Simulation summary

ZnBr2 (I41/acd) was studied in rev-vdW-DF2, where its d_min(Br-Zn) equals 2.433 Å.